DFT results

| Crystal | Space group | Case | Functional | Wavenumber of the lowest-lying optical phonon at the Brillouin zone centre (negative if imaginary) [cm^-1] | Relative permittivity εr (electronic contribution, averaged over directions) | Long-wavelength index of refraction (isotropic average) | ne − no |
|---|---|---|---|---|---|---|---|
| Ba2O6SrW | No. 225 | lattice parameters set to Ba2CaWO6 values | GGA-PBEsol | -173.3 | 4.588 | 2.142 | 0.000 |